Computed values

PBEsol on r²SCAN+rVV10 geometries run on freestanding Hf0.5Zr0.5O2 membrane with (010) faces and 6 cation layers, derived from the polar oIII polymorph (Pca2_1), polar axis c, Hf and Zr in alternate planes, 2×1 cell, bare, doped with 1 Ge for Hf per 53 Å² cell, dopants in the outermost cation layer (remark: the same calculation in r2SCAN+rVV10 missed its lab check) finished: Ge segregation energy from the middle of the slab, negative values favourable = -0.601 eV per Ge